Computed values

DFT-r2SCAN gives Pt at the bcc Mo Σ9 (221)[11̄0] symmetric tilt GB (solute swapped for a Mo atom 1.1 Å from the plane of the boundary, one per 0.89 nm² of boundary area) (remark: this method missed its lab check) a solute binding energy relative to a substitutional site in bulk Mo, negative if bound of -1.03 eV. LAK on r2SCAN geometries gives an O atom (neighbours Zn at 1.87 Å (which has 2 O), Zn at 1.92 Å (4 O), In at 2.11 Å (6 O); 3.26 Å from the defect) at an O vacancy holding one H (charge 0; as H on metal; the missing O was bonded to 1 In and 2 Zn; nearest metals Zn at 1.8 Å, Zn at 1.9 Å, In at 2.7 Å, Zn at 3.2 Å and Zn at 3.7 Å) in amorphous indium zinc oxide with an atomic In:Zn ratio of 1:1 (remark: a learned potential made the glass; this form is never the stable one in HSE06) a s contribution to the local spin moment in the PAW sphere of 0.003 electrons and a p component of the local spin magnetization in the PAW sphere of 0.044 electrons.